yttrium thallium sulfide Y4TlS2 (space group No. 63); DFT (r2SCAN); theoretical density 5.89 g/cc; decomposition energy (negative if stable) 2 meV atom⁻¹; cohesive energy (E_coh) 5.00 eV/atom; total density of states (TDOS) at E_F 0.61 per eV per atom